Simulation summary

## amorphous In-Zn-O with In:Zn = 1:3, O atom (neighbours Zn at 1.92 Å (which has 3 O), Zn at 2.05 Å (4 O), Zn at 2.06 Å (4 O), In at 2.18 Å (5 O); 2.78 Å from the defect) at an O vacancy (charge +2; the missing O was bonded to 4 Zn; nearest metals Zn at 2.4 Å, Zn at 2.5 Å, Zn at 2.5 Å, Zn at 2.6 Å and Zn at 2.8 Å)
HSE06 on r2SCAN geometries results
remark: such values missed their lab check; a learned potential made the glass
C_Q (e²qQ/h) of ¹⁷O: -2.33 MHz
quadrupolar asymmetry parameter ηQ: 0.29

## amorphous In-Ga-Zn oxide (In:Ga:Zn = 3:1:2), O atom (bonded to 2 In and 2 Ga at 1.86 to 2.52 Å), defect-free, quenched sample 3
r²SCAN results
remark: such values missed their lab check; a learned potential made the glass
C_Q (e²qQ/h) of ¹⁷O: 3.72 MHz
quadrupolar asymmetry parameter ηQ: 0.82

## amorphous InGaZnO4 cooled from the melt at 270 K/ps, O atom (bonded to 2 In and 2 Ga at 1.90 to 2.30 Å), defect-free, quenched sample 5
r2SCAN with semicore states results
remark: such values missed their lab check; a learned potential made the glass
C_Q (e²qQ/h) of ¹⁷O: -1.21 MHz

## amorphous In-Ga-Zn oxide (In:Ga:Zn = 2:1:2), O atom (neighbours In at 2.06 Å (which has 4 O), In at 2.09 Å (5 O), In at 2.25 Å (6 O), In at 2.54 Å (7 O); 2.5 Å from the defect) at an O vacancy holding one H (charge +1; as H on metal; the missing O was bonded to 3 In; nearest metals In at 2.1 Å, In at 2.1 Å, In at 2.6 Å, In at 3.3 Å and Zn at 3.5 Å)
r²SCAN results
remark: such values missed their lab check; a learned potential made the glass
C_Q (e²qQ/h) of ¹⁷O: 2.88 MHz
quadrupolar asymmetry parameter ηQ: 0.50

## amorphous In-Zn-O with In:Zn = 2:1, O atom (bonded to 3 In and 1 Zn at 1.94 to 2.24 Å), defect-free, quenched sample 2
HSE06 on r2SCAN geometries results
remark: such values missed their lab check; a learned potential made the glass
C_Q (e²qQ/h) of ¹⁷O: -1.77 MHz

## amorphous mixed oxide of indium, gallium and zinc in the atomic proportions 1:2:1, O atom (bonded to 2 In and 1 Zn; 3.51 Å from the defect) at interstitial H (charge +1; as a hydroxyl; nearest metals Ga at 2.3 Å, Zn at 2.4 Å, Ga at 2.5 Å, Zn at 2.7 Å and Ga at 2.9 Å)
HSE06 on r2SCAN geometries results
remark: such values missed their lab check; a learned potential made the glass
C_Q (e²qQ/h) of ¹⁷O: 3.42 MHz

## amorphous In-Ga-Zn oxide (In:Ga:Zn = 10:1:1), O atom (bonded to 4 In; 3.20 Å from the defect) at interstitial H (charge -1; as H on metal; nearest metals In at 1.8 Å, In at 2.1 Å, In at 2.9 Å, In at 2.9 Å and In at 3.2 Å)
LAK on r2SCAN geometries results
remark: such values missed their lab check; a learned potential made the glass; usually not the lowest form at this charge
C_Q (e²qQ/h) of ¹⁷O: 2.03 MHz

## amorphous mixed oxide of indium, gallium and zinc in the atomic proportions 5:1:3, O atom (bonded to 3 In and 2 Zn at 2.01 to 2.61 Å), defect-free, quenched sample 2
HSE06 on r2SCAN geometries results
remark: such values missed their lab check; a learned potential made the glass
C_Q (e²qQ/h) of ¹⁷O: 3.67 MHz

## amorphous In-Ga oxide (In:Ga = 2:1), O atom (bonded to 2 In and 2 Ga at 1.80 to 2.30 Å), defect-free, quenched sample 1
HSE06 on r2SCAN geometries results
remark: such values missed their lab check; a learned potential made the glass; the sign means little, as η is near 1
C_Q (e²qQ/h) of ¹⁷O: 2.30 MHz

## amorphous In-Ga oxide (In:Ga = 3:1), O atom (bonded to 4 In; 3.42 Å from the defect) at an O vacancy (charge +2; the missing O was bonded to 3 In and 1 Ga; nearest metals In at 2.4 Å, In at 2.4 Å, In at 2.7 Å, Ga at 3.0 Å and Ga at 3.5 Å)
r²SCAN results
remark: such values missed their lab check; a learned potential made the glass; includes a lasting rearrangement of the glass
C_Q (e²qQ/h) of ¹⁷O: -2.11 MHz
quadrupolar asymmetry parameter ηQ: 0.65

## amorphous mixed oxide of indium, gallium and zinc in the atomic proportions 1:3:6, O atom (bonded to 1 In and 3 Zn at 1.99 to 2.22 Å), defect-free, quenched sample 2
HSE06 on r2SCAN geometries results
remark: such values missed their lab check; a learned potential made the glass
C_Q (e²qQ/h) of ¹⁷O: 3.47 MHz

## amorphous mixed oxide of indium, gallium and zinc in the atomic proportions 1:4:1, O atom (bonded to 2 In, 1 Ga and 1 Zn; to 2 In and 1 Ga without the defect; 3.36 Å from the defect) at interstitial H (charge -1; as a hydroxyl; nearest metals Ga at 2.4 Å, Ga at 2.5 Å, In at 2.6 Å, Ga at 2.7 Å and In at 2.9 Å)
LAK on r2SCAN geometries results
remark: such values missed their lab check; a learned potential made the glass; metals trap two of the electrons, and in HSE06 such forms are almost never as stable as charge +1; includes a lasting rearrangement of the glass; the sign means little, as η is near 1
C_Q (e²qQ/h) of ¹⁷O: -2.61 MHz

## amorphous In-Ga-O with In:Ga = 1:5, O atom (bonded to 2 In and 1 Ga; 3.56 Å from the defect) at an O vacancy (charge +2; the missing O was bonded to 2 In and 2 Ga; nearest metals Ga at 2.0 Å, In at 2.4 Å, In at 3.0 Å, Ga at 3.1 Å and In at 3.3 Å)
HSE06 on r2SCAN geometries results
remark: such values missed their lab check; a learned potential made the glass; includes a lasting rearrangement of the glass
C_Q (e²qQ/h) of ¹⁷O: 6.22 MHz

## amorphous In-Ga-Zn oxide (In:Ga:Zn = 4:1:1), O atom (bonded to 2 In and 2 Zn; 3.68 Å from the defect) at an O vacancy holding one H (charge -1; as H on metal; the missing O was bonded to 2 In, 1 Ga and 1 Zn; nearest metals Zn at 1.8 Å, In at 1.8 Å, Zn at 2.5 Å, In at 2.7 Å and In at 3.5 Å)
HSE06 on r2SCAN geometries results
remark: such values missed their lab check; a learned potential made the glass; it may ionize in a larger cell; metals trap two of the electrons, and in HSE06 such forms are almost never as stable as charge +1
C_Q (e²qQ/h) of ¹⁷O: 2.01 MHz

## amorphous mixed oxide of indium, gallium and zinc in the atomic proportions 4:2:3, O atom (bonded to 3 In and 1 Zn; 3.77 Å from the defect) at interstitial H (charge -1; as a hydroxyl; nearest metals Zn at 2.7 Å, Ga at 2.7 Å, Zn at 2.7 Å, In at 2.8 Å and In at 3.0 Å)
LAK on r2SCAN geometries results
remark: such values missed their lab check; a learned potential made the glass; metals trap two of the electrons, and in HSE06 such forms are almost never as stable as charge +1; includes a lasting rearrangement of the glass
C_Q (e²qQ/h) of ¹⁷O: 2.01 MHz

## In2O3 in the amorphous state, O atom (bonded to 3 In; 2.72 Å from the defect) at an O vacancy (charge +2; the missing O was bonded to 4 In; nearest metals In at 2.5 Å, In at 2.6 Å, In at 2.6 Å, In at 2.8 Å and In at 3.3 Å)
LAK on r2SCAN geometries results
remark: such values missed their lab check; a learned potential made the glass
C_Q (e²qQ/h) of ¹⁷O: 5.32 MHz